Simulation summary

Calculations on a head-to-tail 90° (101) domain wall in tetragonal PbTiO3 containing a substitutional N_O defect (charge: -1, defect position (nonpolar parent cell): (0.5, 0.5, 0), domain-wall area per defect: 89 Å²) with r2SCAN+rVV10 (remark: not checked against measurements; the periodic cell distorts the wall's potential step; uncorrected for its images' field, which can attract the wall) yield a defect–domain-wall binding energy (positive = attractive) of 0.009 eV and an energy difference between the two domains (absolute value) of 0.046 eV.
With LDA on r2SCAN+rVV10 geometries, we obtain for Si in place of Hf paired with a vacancy of O at the 180° domain wall on (010) in polar orthorhombic (Pca21) HfO2 (with the tetragonal pattern kept and the polar layers in register, charge 0, defect at (0, 0, 0) and (0.25, -0.25, 0.25) of the non-polar parent's cell, 3-fold O site, one defect per 53 Å² of wall) (remark: not checked against measurements; the defect partly reverses its neighbours; the wall slides freely from some places) a defect–domain-wall binding energy (positive = attractive) of 0.890 eV.
With HSE06 on r2SCAN+rVV10 geometries, we obtain for the O–H protonic defect at the 180° DW on (110) in tetragonal PbTiO3 (epitaxially strained to SrTiO3 (a and b fixed), charge state q = +1, defect at fractional coordinates (0.5, 0.5, 0) of the non-polar parent cell, one defect per 91 Å² of wall) (remark: not checked against measurements; uncorrected for its images' field, which can attract the wall) a defect–domain-wall binding energy (positive = attractive) of 0.182 eV and an energy difference between the two domains (absolute value) of 0.000 eV.
Calculations on a proton bound to oxygen at the 180-degree domain wall on (110) in polar orthorhombic (Pca21) Hf0.5Zr0.5O2 (polar layers in register with the tetragonal pattern reversed, cation planes alternating along c, +1 charge state, defect at non-polar parent-cell coordinates (0.25, 0.75, 0.25), 3-fold O site, one defect per 74 Å² wall area) with HSE06 on r2SCAN+rVV10 geometries (remark: not checked against measurements; uncorrected for its images' field, which can attract the wall) yield a defect–domain-wall binding energy (positive = attractive) of 0.156 eV and an energy difference between the two domains (absolute value) of 0.001 eV.
With PBEsol on r2SCAN+rVV10 geometries, we obtain for a head-to-tail 90° (101) domain wall in tetragonal PbTiO3 containing a substitutional Y_Ti defect (charge: -1, defect position (nonpolar parent cell): (0.5, 0.5, 0.5), domain-wall area per defect: 89 Å²) (remark: not checked against measurements; the periodic cell distorts the wall's potential step; uncorrected for its images' field, which can attract the wall) a defect–domain-wall binding energy (positive = attractive) of 0.116 eV and an energy difference between the two domains (absolute value) of 0.001 eV.
Calculations on Mn-for-Zn substitution at the (21-30) 180° domain wall of wurtzite-structure ZnO (IDB* structure, kink-kink separation 2.5 cells, kink-mediated wall motion using the existing kinks, defect charge state q = 0, areal density 1/(89 Å²) on the wall) with PBEsol on r2SCAN+rVV10 geometries (remark: not checked against measurements) yield a defect–domain-wall binding energy (positive = attractive) of 0.014 eV and an energy difference between the two domains (absolute value) of 0.000 eV.
With HSE06 on r2SCAN+rVV10 geometries, we obtain for Ce in place of Zr at the 180° domain wall on (010) in polar orthorhombic (Pca21) ZrO2 (with the tetragonal pattern reversed and the polar layers in register, which is locally Pbca, charge 0, defect at (0, 0, 0) of the non-polar parent's cell, one defect per 54 Å² of wall) (remark: not checked against measurements) a defect–domain-wall binding energy (positive = attractive) of 0.013 eV and an energy difference between the two domains (absolute value) of 0.000 eV.